## Ni5CuGe2 (space group Pbam, #55), Al atom occupying a Ge lattice site, sublattice concentration 1/8
MACE-MPA-0 (machine-learned potential) results
substitution energy: -0.7 eV

## NbW3S5Te3 (space group P3m1, #156), As atom occupying a S lattice site (site 3 of 5), sublattice concentration 1/15
rev-vdW-DF2 results
remark: doubtful: it includes the strain energy of another functional's geometry
substitution energy: 1.7 eV